First-principles data

Formula & System & Method & Remark & q$_{Bader}$(In, reacting atom) at the TS [e] & q$_{Bader}$(F, reacting atom) at the TS [e] \\
\hline
bare (110) facet of InP & etch step PF3(g) → F (on 1 In) + PF2 (on 1 P) (PF3 breaking its P-F bond), surface unit cell of 1.47 nm² & r2SCAN+rVV10 & the saddle may be that of another motion & 1.20 & -0.76 \\